Computed values

PbHgMn4 [No. 187]
functional: MACE-MPA-0 (machine-learned potential)
remark: not the ground state
V/N: 17.5 Å3/atom

AsTe [No. 225], -1% isotropic strain within the (001) plane
functional: rev-vdW-DF2
V/N: 26.3 Å3/atom